Compound, Space group, Method, Result
VFeBeGa, #216, r²SCAN, plasma frequency ωp 1.13 eV; RMS Fermi velocity 2.37 ×10⁵ m/s; ρλ 94.8 ×10⁻¹⁶ Ω m²
Li13Si4, #55, r²SCAN, plasma frequency ωp 2.17 eV; RMS Fermi velocity 4.91 ×10⁵ m/s; ρλ 55.0 ×10⁻¹⁶ Ω m²; minimum unscreened plasma frequency 1.15 eV; maximum plasma frequency 3.11 eV; ρ0λ along the best axis 28.9 ×10⁻¹⁶ Ω m²